Pt$_{2}$SO (Fmmm, No. 69) by DFT (PBEsol) -> polycrystalline longitudinal elastic wave velocity v$_{l}$ 4.169 km/s, v$_{t}$ (polycrystal) 1.658 km/s, Debye temperature from elastic wave velocities 225.3 K
Cd5ZnSe3STe2 (Cm) by DFT (PBEsol) -> polycrystalline longitudinal elastic wave velocity v$_{l}$ 3.583 km/s, v$_{t}$ (polycrystal) 1.697 km/s, Debye temperature from elastic wave velocities 186.2 K